At the HSE06@PBE level, an atomically thin sheet of platinum disulphide (PtS2) (+2.4% biaxial strain in its plane) shows an electron affinity of 4.56 eV.

According to PBE+D3(BJ), Ga2AlAs3 in Cc (remark: doubtful: it includes the strain energy of another functional's geometry) has an energy relative to the Imm2 order of 0.002 meV/atom.

According to GGA-PBEsol, Ti4WC5 in R-3m (+1% uniaxial strain along [0001]) has a mean transverse strain of -0.224 %.

According to GGA-PBEsol, Ba2CaAs2 in Cmc2_1 has a density of 4.455 g/cm³, a mean distance to the nearest neighbour of 3.030 Å, a lattice constant a of 4.709 Å, a lattice constant b of 17.82 Å, a lattice constant c of 8.252 Å and a mean distance from the Ca site to its 4 nearest neighbours of 2.912 Å.